DFT results

Calculations on vanadium(III) oxyfluoride (#29) with r2SCAN+U yield a net magnetization of 0.67 μB/atom.

With r2SCAN+U+rVV10, we obtain for cobalt dioxide (#115) a net magnetization of 0.00 μB/atom.

With r²SCAN, we obtain for CsCoCrSe2 (#119) a net magnetization of 0.40 μB/atom.

Calculations on BiCuOSe (P4/nmm) with HSE06 yield a net magnetization of 0.00 μB/atom.

With r²SCAN, we obtain for MgAgAs (#216) a net magnetization of 0.00 μB/atom.

With r²SCAN, we obtain for CuMn4Ge3O12 (P1) (remark: the magnetic order is undecided) a net magnetization of 0.14 μB/atom.

With r²SCAN, we obtain for Cs2KAlF6 (#1) a net magnetization of 0.00 μB/atom.

Calculations on LaGa2H (#156) with r²SCAN yield a net magnetization of 0.00 μB/atom.

With r²SCAN, we obtain for RbAu(CN)2 (#166) a net magnetization of 0.00 μB/atom.

Calculations on Pt2TeI6 (#2) with r2SCAN+D4 yield a net magnetization of 0.00 μB/atom.

With r2SCAN+D4, we obtain for H4P2O3 (#5) a net magnetization of 0.00 μB/atom.

With r²SCAN, we obtain for Cu3O4 (#225) a net magnetization of 0.14 μB/atom.

With r²SCAN, we obtain for LiRh2Ga (#225) a net magnetization of 0.00 μB/atom.

With r²SCAN, we obtain for W6Ni16Be7 (#225) a net magnetization of 0.00 μB/atom.

Calculations on antifluorite potassium hexachlororhenate(IV) (#225) with r²SCAN yield a net magnetization of 0.00 μB/atom.

Calculations on NaLaGe2 (#63) with PBE yield a net magnetization of 0.00 μB/atom.

With r²SCAN, we obtain for YHfB8 (#65) a net magnetization of 0.00 μB/atom.

Calculations on strontium copper oxychloride (#139) with r²SCAN yield a net magnetization of 0.00 μB/atom.

Calculations on RbMnCrS2 (#119) with r²SCAN yield a net magnetization of 2.00 μB/atom.

With r2SCAN+rVV10, we obtain for TlSbTeSe (Cm) a net magnetization of 0.00 μB/atom.

With r2SCAN+rVV10, we obtain for thallium indium disulfide-II a net magnetization of 0.00 μB/atom.

With r2SCAN+rVV10, we obtain for chalcopyrite magnesium silicon phosphide a net magnetization of 0.00 μB/atom.

With r²SCAN, we obtain for LaRuP (#129) a net magnetization of 0.00 μB/atom.

With r2SCAN+U, we obtain for CoRuCl6 (C2) (remark: the magnetic order is undecided) a net magnetization of 0.12 μB/atom.